Simulation summary

Task: estimate the r2SCAN+U result for BaTm$_{2}$NiO$_{5}$ [Pnma, orthorhombic].
Answer: elastic constant C$_{11}$ 272 GPa, elastic constant C$_{12}$ 79.2 GPa, elastic constant C$_{13}$ 111 GPa, elastic constant C$_{22}$ 331 GPa, elastic constant C$_{23}$ 73.5 GPa and elastic constant C$_{33}$ 225 GPa

Task: estimate the r²SCAN result for Li$_{4}$PdCd [Cmcm, orthorhombic].
Answer: resistivity–mean free path product along the worst axis 14.7 ×10⁻¹⁶ Ω m²

Q: What does HSE06 give for FrCuPaS3 [Cmcm]?
A: The theoretical band gap is 2.25 eV.

Task: estimate the r2SCAN+U+rVV10 shifted to the HSE06 gap result for CoMnO$_{4}$ [C2/m, monoclinic].
Answer: index of refraction for 589 nm light polarized perpendicular to the bc-plane 2.46, real part of the refractive index for E ∥ c at 589 nm 3.14 and refractive index along the b axis at 589 nm 3.15

Task: estimate the r²SCAN result for YBiHgO$_{4}$ [C2/m, monoclinic].
Answer: nearest-neighbour Hg–O distance 1.98 Å, nearest-neighbour Bi–O distance 2.27 Å and nearest-neighbour Y–O distance 2.29 Å

Task: estimate the r²SCAN result for LaPd2Al9 [I41/amd].
Answer: number of 5d electrons per lanthanum atom in filled states 2.3, La 5d-band center vs. E$_{F}$ (occupied states) -2.71 eV, number of 4f electrons per lanthanum atom in filled states 0.2, La 4f-band center vs. E$_{F}$ (occupied states) -1.25 eV, number of 4d electrons per palladium atom in filled states 9.3 and Pd 4d-band center vs. E$_{F}$ (occupied states) -4.71 eV

Q: What does r²SCAN give for Ca$_{2}$NiRhSb$_{2}$ [Ibam, orthorhombic]?
A: The ΔH$_{f}$ is -0.77 eV atom⁻¹.

Q: What does r2SCAN+rVV10 give for Ba2K3Te6U [C2/m]?
A: The mean Bader atomic volume of potassium is 23.4 Å^3, the mean Bader atomic volume of barium is 29.5 Å^3, the mean Bader atomic volume of uranium is 22.4 Å^3 and the mean Bader atomic volume of tellurium is 55.2 Å^3.

Q: What does r²SCAN give for NpRh$_{2}$Ge$_{2}$ [I4/mmm, tetragonal]?
A: The mean Bader atomic volume of neptunium is 21.1 Å^3, the mean Bader atomic volume of rhodium is 18.0 Å^3 and the mean Bader atomic volume of germanium is 16.2 Å^3.

Task: estimate the r²SCAN result for La$_{2}$Ga$_{2}$Al$_{5}$ [P4/mmm, tetragonal].
Answer: number of 5d electrons per lanthanum atom in filled states 2.6, La 5d-band center vs. E$_{F}$ (occupied states) -2.28 eV, number of 4f electrons per lanthanum atom in filled states 0.1, La 4f-band center vs. E$_{F}$ (occupied states) -1.45 eV, number of 4s electrons per gallium atom in filled states 1.0 and Ga 4s-band center vs. E$_{F}$ (occupied states) -7.07 eV

Q: What does r²SCAN give for Ta4Co2C [Fd-3m]?
A: The modulus of rigidity is 126 GPa, the E-modulus is 324 GPa, the lateral contraction ratio ν is 0.28, the density is 14.4 g/cm3, the bulk modulus (K) is 246 GPa and the universal anisotropy factor A$_{U}$ is 0.00.

Task: estimate the r²SCAN result for HfIr$_{6}$Al$_{5}$ [Immm, orthorhombic] (remark: metallic, and in good metals electrons carry most of the heat).
Answer: bulk/shear modulus ratio 2.11, v$_{l}$ 5.26 km s⁻¹, shear-wave speed c$_{s}$ 2.83 km s⁻¹, average acoustic velocity 3.16 km s⁻¹, T$_{D}$ 389 K and κ$_{L}$,min 1.0 W/(m·K)

Task: estimate the r2SCAN+rVV10 result for Np$_{2}$I$_{8}$Br [P1, triclinic].
Answer: absolute local spin moment on Np including SOC 2.99 μB and net spin magnetisation including spin-orbit coupling 0.92 μB per formula unit

Task: estimate the r2SCAN+rVV10 result for Tl2SnS3 [C2/m].
Answer: electron effective mass along the b axis 0.27 m_e, effective electron mass at 9° to the c direction 0.38 m_e and effective electron mass at 9° to the a* axis 0.59 m_e

Task: estimate the r2SCAN shifted to the HSE06 gap result for Rb$_{2}$LiGaF$_{6}$ [R$\bar{3}$m, rhombohedral].
Answer: optical absorption edge at 1 μm⁻¹ (direct transitions only) 9.15 eV, theoretical absorption onset energy minus bandgap 0.26 eV, optical absorption edge at 10 μm⁻¹ (direct transitions only) 9.61 eV, direct contribution to the absorption coefficient at 589 nm 0.00 per μm and maximum theoretical PV efficiency for a 0.5-micrometer-thick absorber (direct absorption only) 0.0 %

Task: estimate the r2SCAN+rVV10 result for Y$_{5}$IrTe$_{4}$ [I4/mmm, tetragonal].
Answer: nearest-neighbour Y–Ir distance 2.56 Å and nearest-neighbour Y–Te distance 3.06 Å

Task: estimate the r²SCAN result for CoNi$_{12}$Al$_{3}$ [P4/mmm, tetragonal].
Answer: average partial charge on cobalt by Bader partitioning 0.25 e, average partial charge on nickel by Bader partitioning -0.53 e and average partial charge on aluminum by Bader partitioning 2.05 e

Q: What does r2SCAN+U give for Sr$_{3}$Mn$_{2}$AmO$_{8}$ [Amm2, orthorhombic]?
A: The absolute local spin moment on Mn including SOC is 3.08 μB, the absolute local spin moment on Am including SOC is 5.25 μB and the net spin magnetisation including spin-orbit coupling is 12.83 μB per formula unit.

Task: estimate the r2SCAN+rVV10 result for Cs$_{2}$H$_{2}$Po [C2/c, monoclinic].
Answer: valence-band separation E$_{v1}$ − E$_{v2}$ 0.00 eV

Q: What does r2SCAN+U give for CoCu2O6Se [P-1]?
A: The electron effective mass at 7° from [1$\bar{1}$0] is 2.5 m_e, the electron effective mass at 18° from [11$\bar{1}$] is 7.3 m_e and the effective electron mass at 19° to the c direction is 12 m_e.

Q: What does r2SCAN + spin-orbit coupling give for LaCu$_{4}$Ga [F$\bar{4}$3m, cubic]?
A: The valence-band spin splitting Δ$_{v}$ is 40 meV and the magnitude of the conduction-band spin splitting is 0.00 meV.

Q: What does HSE06 give for CsHgPo [Immm]?
A: The theoretical min. direct gap is 0.20 eV and the theoretical band gap with SOC is 0.00 eV.

Task: estimate the r²SCAN result for Ni$_{3}$Pd$_{3}$Pt$_{2}$ [Immm, orthorhombic].
Answer: resistivity–mean free path product along the worst axis 8.41 ×10⁻¹⁶ Ω m² and transport spin polarization P$_{t}$ 13 %

Task: estimate the r²SCAN result for Hf$_{2}$ZnGa$_{3}$ [Cmmm, orthorhombic].
Answer: resistivity–mean free path product along the worst axis 17.9 ×10⁻¹⁶ Ω m²